DFT results

Within GGA-PBEsol, Hg2Mg2S3Se in Pmm2 is found to have a softest optical mode frequency at q = 0 (negative if unstable) of 25.76 cm-1.
Ta4AgPd5 in Cmmm was studied in PET-OMat-S (machine-learned potential), where its softest optical mode frequency at q = 0 (negative if unstable) equals 65.75 cm-1.